Calculated properties

| compound | space group | functional | remark | ΔH_mix relative to HfGeSi2O8 (I-4m2) and HfGeSn2O8 (I-4m2) [meV atom⁻¹] |
|---|---|---|---|---|
| HfGeSnSiO8 | I-4m2 | PBEsol | doubtful: the cell and its end members may not have kept one structure | -54.24 |